First-principles data

Calculations on La2Ni2Pd2Zn3Ge3 [P-3m1] with DFT-PBE yield an average DOS within approximately ±0.4 eV of the Fermi level of 0.492 states/eV per atom.

Calculations on Co2Cu [P2/m] with EAM (force field) yield a Hill shear modulus of 62.06 GPa and an aggregate Young's modulus Y (VRH) of 165.0 GPa.